First-principles data

bismuth scandium oxide (BiScO3) (C2/c) by HSE06 hybrid DFT → ε(0) 30.1
GeMg2N2 (P42/mbc) by r2SCAN meta-GGA → shear modulus 82 GPa, Young's modulus 197 GPa